bare TiN(100), surface Ti atom (bonded to 5 N, and to Se of the adsorbate; 0.1 Å below the adsorbate-free surface's top heavy atom) beside intact adsorbed H2Se, coverage 0.86 per nm² by RPBE ΔSCF on r2SCAN+rVV10 geometries (remark: its lab check passed, but had no case like this; its calibration, in a metal, may not carry over) -> Ti 2p3/2 binding energy (referenced to the Fermi level, calibrated to one measured line) 454.79 eV